PBEsol gives MgCu2GeO4 (space group No. 82) a volume of 12 Å³/atom.
PET-MAD-S 1.6 (machine-learned potential) gives CsBi2F7 (space group No. 65) (+1.5% strain applied along the [001] axis) (remark: without LO-TO splitting) a highest zone-center phonon frequency of 451 cm-1.
PET-OMat-S (machine-learned potential) gives ordered Mg0.75Cd0.25O (space group No. 65) (P = 15 GPa) a volume of 10 Å³/atom.
r2SCAN predicts that MgY2F8 (space group No. 12) (+1.5% strain applied along the [010] axis) has a lattice constant a of 9.403 Å, a lattice constant b of 7.120 Å, a lattice constant c of 4.529 Å, a density of 4.105 g/cm³, a mean distance to the nearest neighbour of 2.046 Å and a shortest distance from Mg to its first shell of neighbours of 1.893 Å.